An In atom (bonded to 5 O; 3.92 Å from the defect) at an O vacancy holding one H (charge +1; as H on metal; the missing O was bonded to 2 In, 1 Ga and 1 Zn; nearest metals In at 2.1 Å, Zn at 2.2 Å, Ga at 2.2 Å, In at 2.8 Å and Ga at 3.3 Å) in melt-quenched amorphous InGaZnO4 (quench rate 3 K/ps) was studied in r2SCAN meta-GGA (remark: such values missed their lab check, which had only other elements; a learned potential made the glass; includes a lasting rearrangement of the glass), where its quadrupole coupling C_Q of ¹¹⁵In equals 143 MHz and its field-gradient asymmetry η equals 0.84.